{"formula": "Nb₂MoRu₉", "sg": "P4/mmm, No. 123", "xc": "r2SCAN", "volume [Å³ per atom]": 14.4}
{"formula": "rutile ruthenium dioxide", "xc": "PBE", "energy of formation [eV per atom]": -1.07, "lab value": "formation enthalpy = -72.8 kcal/mol (298 K)"}